Calculated properties

Formula	Space group	System	Theory	Remark	Result
ordered Cd0.25Zn0.75Se	P-43m, no. 215	-	r2SCAN	without LO-TO splitting	highest zone-center phonon frequency 206 cm⁻¹
Ba4As2S	I-42d, no. 122	conduction electrons	HSE06 + spin-orbit coupling	-	Seebeck coefficient at 900 K (doping 1e+18 per cm³) -647 μV/K; Seebeck coefficient at 900 K (doping 1e+19 per cm³) -450 μV/K; Seebeck coefficient at 900 K (doping 1e+20 per cm³) -258 μV/K; Seebeck coefficient at 900 K (doping 1e+21 per cm³) -103 μV/K
Y2OS2	P21/c, no. 14	conduction electrons	HSE06 + spin-orbit coupling	-	Seebeck coefficient at 600 K (doping 1e+18 per cm³) -763 μV/K; Seebeck coefficient at 600 K (doping 1e+19 per cm³) -564 μV/K; Seebeck coefficient at 600 K (doping 1e+20 per cm³) -367 μV/K; Seebeck coefficient at 600 K (doping 1e+21 per cm³) -172 μV/K
CuNi2(PO4)2	P21/c, no. 14	-	r²SCAN+U and HSE06	-	static dielectric constant 7
V5S6	P-31c	-	r2SCAN	-	nearest neighbours (V–S) 2.43 Å
1T-hafnium disulphide	P-3m1, no. 164	valence-band holes	r²SCAN + spin-orbit coupling	The undoped crystal's own electrons and holes change the coefficient by 10 μV/K or more up to 10¹⁸ per cm³ at 900 K, and the second set's often at heavier doping and lower temperature too. Those values hang on the gap, and on giving electrons and holes the same relaxation time. r2SCAN usually makes a gap too narrow. HSE06 gives these bands a gap of 1.84 eV	Seebeck coefficient at 300 K (doping 1e+18 per cm³) 581 μV/K; Seebeck coefficient at 300 K (doping 1e+19 per cm³) 382 μV/K; Seebeck coefficient at 300 K (doping 1e+20 per cm³) 184 μV/K; Seebeck coefficient at 300 K (doping 1e+21 per cm³) 47 μV/K
Ba2TbNbO6	I4/m, no. 87	300 K	r2SCAN	-	lattice thermal conductivity within one 100 nm grain (a) 1.5 W/(m K); lattice thermal conductivity within one 100 nm grain (b) 1.5 W/(m K); lattice thermal conductivity within one 100 nm grain (c) 1.6 W/(m K)
CaLa4Te5	I4/mmm, no. 139	-	PBEsol + spin-orbit coupling	-	phonon energy below which half of the resistivity at 77 K lies 9.1 meV